First-principles data

According to r2SCAN (our DFT code, relaxing), a Σ11(113) grain boundary in Cu with O in hole 1, in a 2-fold cell has a grain boundary segregation energy per defect of -0.689 eV, a γGB of -0.161 J/m² and an excess volume per unit grain boundary area of 0.434 Å.
According to HSE06 (VASP, on relaxed structures), O hopping along NH(for O)-Ge(for Si⁴⁺)-CH2(for O) in amorphous SiO2, model B (around 1: Si-O-Si 117° and 130°) at -2.1% strain has a reaction energy of the hop of -1.44 eV and an activation barrier Ea for the diffusion jump of 2.82 eV.